r2SCAN+U predicts that FeScF6 [R-3] has a ΔE_f of -3.4 eV atom⁻¹.
r2SCAN+rVV10 gives Na4Sc3PaTe8 [R-3m] a ΔE_f of -1.3 eV atom⁻¹.
r2SCAN+U gives VP2O7 [C2/c] a ΔE_f of -2.4 eV atom⁻¹.
r2SCAN meta-GGA gives HfCo4Rh [F-43m] a ΔE_f of -0.3 eV atom⁻¹.
r2SCAN meta-GGA predicts that MgAl2TeO6 [C2/c] has a ΔE_f of -2.5 eV atom⁻¹.
r2SCAN meta-GGA predicts that Y5PtIn2 [Pbam] has a ΔE_f of -0.7 eV atom⁻¹.
r2SCAN+U predicts that NH5FeP3O10 [C2/c] has a ΔE_f of -1.8 eV atom⁻¹.
r2SCAN meta-GGA gives Sc6Sn2O [P-3m1] a ΔE_f of -1.2 eV atom⁻¹.
r2SCAN+rVV10 predicts that Rb2U2VSe6 [C2/m] has a ΔE_f of -1.5 eV atom⁻¹.
r2SCAN meta-GGA gives Mn5Ru6Ge [Cmmm] a ΔE_f of -0.2 eV atom⁻¹.
r2SCAN meta-GGA predicts that Ca(AsF6)(BF4) [Pnma] has a ΔE_f of -3.0 eV atom⁻¹.
In experiments on GeTe (R3m), the formation enthalpy is -32.64 kJ/mol (298 K). r2SCAN+rVV10 predicts that GeTe [P3m1] has a ΔE_f of 0.0 eV atom⁻¹.
r2SCAN meta-GGA gives Sr2Pt2Zn3 [C2/m] a ΔE_f of -0.7 eV atom⁻¹.
r2SCAN+U predicts that Li3NpO4 [I4/mmm] has a ΔE_f of -2.7 eV atom⁻¹.
r2SCAN meta-GGA predicts that Mg2Co3Ga5 [C2/c] has a ΔE_f of -0.1 eV atom⁻¹.
r2SCAN+rVV10 gives TlAcMnSe3 [P21/m] a ΔE_f of -1.4 eV atom⁻¹.
r2SCAN meta-GGA predicts that LaMgPd [Pnma] has a ΔE_f of -0.6 eV atom⁻¹.
r2SCAN meta-GGA gives SrPdPtSn2 [I-4m2] a ΔE_f of -0.7 eV atom⁻¹.
r2SCAN+rVV10 gives Cu2PdSiTe4 [I-42m] a ΔE_f of -0.1 eV atom⁻¹.
r2SCAN+U predicts that MgMn2(PO4)2 [Amm2] has a ΔE_f of -2.5 eV atom⁻¹.
r2SCAN meta-GGA predicts that Ru2PtAl3 [P4/mmm] has a ΔE_f of -0.9 eV atom⁻¹.
r2SCAN meta-GGA gives Nb3WIr4 [Pmmm] a ΔE_f of -0.5 eV atom⁻¹.
r2SCAN meta-GGA gives ZrCo6Sn6 [P6/mmm] a ΔE_f of 0.0 eV atom⁻¹.
r2SCAN meta-GGA gives FeRh3Ir12 [P4/mmm] a ΔE_f of 0.0 eV atom⁻¹.
r2SCAN+rVV10 predicts that Cs2RbPa3S8 [P1] has a ΔE_f of -1.7 eV atom⁻¹.
r2SCAN meta-GGA predicts that TlAg(BF4)2 [R-3] has a ΔE_f of -2.7 eV atom⁻¹.
r2SCAN+rVV10 predicts that C13H15NOS2 [P21] has a ΔE_f of -0.1 eV atom⁻¹.
r2SCAN meta-GGA predicts that Li3BaTcN3 [R-3] has a ΔE_f of -0.7 eV atom⁻¹.
r2SCAN meta-GGA predicts that Hf3Pd4Al [P4/mmm] has a ΔE_f of -0.7 eV atom⁻¹.
r2SCAN meta-GGA predicts that Ca2EuV2O8 [R-3m] has a ΔE_f of -3.1 eV atom⁻¹.
r2SCAN meta-GGA gives Mn2Pd3In [Cmmm] a ΔE_f of -0.5 eV atom⁻¹.
r2SCAN meta-GGA gives Ti2NbRu [P4/mmm] a ΔE_f of -0.4 eV atom⁻¹.